Calculations on Gd2IrO6 (P212121) with r²SCAN yield a nearest neighbours (Ir–O) of 1.88 Å and a nearest neighbours (Gd–O) of 2.28 Å. With r²SCAN, we obtain for β-zirconium monosilicide (Cmcm) a nearest neighbours (Si–Si) of 2.44 Å and a nearest neighbours (Zr–Si) of 2.74 Å. Calculations on magnesite (magnesium carbonate) (R-3c) with r²SCAN yield a nearest neighbours (C–O) of 1.28 Å and a nearest neighbours (Mg–O) of 2.10 Å. With r²SCAN, we obtain for tetragonal InCuGeS4 (I-4) a nearest neighbours (Ge–S) of 2.23 Å, a nearest neighbours (Cu–S) of 2.30 Å and a nearest neighbours (In–S) of 2.49 Å. Calculations on cubic magnesium silicide (Mg2Si) (Fm-3m) with r²SCAN yield a nearest neighbours (Mg–Si) of 2.74 Å. Calculations on tetragonal SnSr4Te5 (I4/mmm) with r2SCAN+rVV10 yield a nearest neighbours (Sn–Te) of 3.24 Å and a nearest neighbours (Sr–Te) of 3.28 Å. With r2SCAN+rVV10, we obtain for tetragonal GaZn2AgTe4 (I-42m) a nearest neighbours (Ga–Te) of 2.62 Å, a nearest neighbours (Zn–Te) of 2.64 Å and a nearest neighbours (Ag–Te) of 2.75 Å. Calculations on orthorhombic Li2S2O7 (Pnma) with r²SCAN yield a nearest neighbours (S–O) of 1.44 Å and a nearest neighbours (Li–O) of 1.95 Å. With r²SCAN, we obtain for aragonite-type europium(II) carbonate a nearest neighbours (C–O) of 1.29 Å and a nearest neighbours (Eu–O) of 2.55 Å. With r²SCAN, we obtain for SrSbF5 (P21/c) a nearest neighbours (Sb–F) of 1.96 Å and a nearest neighbours (Sr–F) of 2.40 Å. With r2SCAN+rVV10, we obtain for tetragonal BeCd4Se5 (I-4) a nearest neighbours (Be–Se) of 2.25 Å and a nearest neighbours (Cd–Se) of 2.63 Å. With r²SCAN, we obtain for InMgAg2F7 weberite a nearest neighbours (Mg–F) of 1.93 Å, a nearest neighbours (In–F) of 2.07 Å and a nearest neighbours (Ag–F) of 2.36 Å. With r²SCAN, we obtain for Ag2Pt3O8 (C2/m) a nearest neighbours (Pt–O) of 1.98 Å and a nearest neighbours (Ag–O) of 2.25 Å. Calculations on spinel tin(IV) nitride with r²SCAN yield a nearest neighbours (Sn–N) of 2.10 Å. Calculations on orthorhombic MoVAlO7 (Pnma) with r²SCAN yield a nearest neighbours (V–O) of 1.58 Å, a nearest neighbours (Mo–O) of 1.75 Å and a nearest neighbours (Al–O) of 1.84 Å. With r²SCAN, we obtain for MgAlCrS4 (Imma) a nearest neighbours (Al–S) of 2.42 Å, a nearest neighbours (Mg–S) of 2.42 Å and a nearest neighbours (Cr–S) of 2.43 Å. With r²SCAN, we obtain for AgMgPO4 (I-4) a nearest neighbours (P–O) of 1.54 Å, a nearest neighbours (Mg–O) of 1.94 Å and a nearest neighbours (Ag–O) of 2.40 Å. With r²SCAN, we obtain for trigonal SnGa5La3O14 (P321) a nearest neighbours (Ga–O) of 1.81 Å, a nearest neighbours (Sn–O) of 2.06 Å and a nearest neighbours (La–O) of 2.44 Å. With r²SCAN, we obtain for cubic Sr4LiB3N6 (Im-3m) a nearest neighbours (B–N) of 1.34 Å, a nearest neighbours (Li–N) of 2.38 Å and a nearest neighbours (Sr–N) of 2.68 Å. With r²SCAN, we obtain for monoclinic WYN3 (P2_1/m) a nearest neighbours (W–N) of 1.82 Å and a nearest neighbours (Y–N) of 2.35 Å. With r²SCAN, we obtain for MoO3 (R3c) a nearest neighbours (Mo–O) of 1.75 Å. Calculations on β-lead tellurite with r²SCAN yield a nearest neighbours (Te–O) of 1.87 Å and a nearest neighbours (Pb–O) of 2.25 Å. With r²SCAN, we obtain for cubic CrAg3O4F (P-43m) a nearest neighbours (Cr–O) of 1.65 Å, a nearest neighbours (Ag–O) of 2.41 Å and a nearest neighbours (Ag–F) of 2.52 Å. Calculations on monoclinic bismuth niobate (BiNbO4) (C2/c) with r²SCAN yield a nearest neighbours (Nb–O) of 1.87 Å and a nearest neighbours (Bi–O) of 2.37 Å. With r²SCAN, we obtain for hexagonal Al3ScC3 (P6_3/mmc) a nearest neighbours (Al–C) of 1.93 Å and a nearest neighbours (Sc–C) of 2.42 Å. Calculations on hexagonal MoHfP (P-62m) with r²SCAN yield a nearest neighbours (Mo–P) of 2.44 Å and a nearest neighbours (Hf–P) of 2.71 Å. With r²SCAN, we obtain for CaSn(BO3)2 (R-3) a nearest neighbours (B–O) of 1.38 Å, a nearest neighbours (Sn–O) of 2.06 Å and a nearest neighbours (Ca–O) of 2.37 Å. With r²SCAN, we obtain for BaCa2Ti2H14 (I4/mmm) a nearest neighbours (Ti–H) of 1.82 Å, a nearest neighbours (Ca–H) of 2.36 Å and a nearest neighbours (Ba–H) of 2.74 Å. With r2SCAN+U, we obtain for monoclinic MnLaTeO6 (C2/c) a nearest neighbours (Te–O) of 1.89 Å, a nearest neighbours (Mn–O) of 1.93 Å and a nearest neighbours (La–O) of 2.42 Å. Calculations on monoclinic yttrium disulfide (YS2) (C2/m) with r²SCAN yield a nearest neighbours (S–S) of 2.07 Å and a nearest neighbours (Y–S) of 2.74 Å. With r2SCAN+U, we obtain for orthorhombic VMnF4 (Cmmm) a nearest neighbours (V–F) of 2.08 Å and a nearest neighbours (Mn–F) of 2.11 Å. With r²SCAN, we obtain for trigonal InCu2YO4 (P-3m1) a nearest neighbours (Cu–O) of 1.81 Å, a nearest neighbours (In–O) of 2.22 Å and a nearest neighbours (Y–O) of 2.25 Å.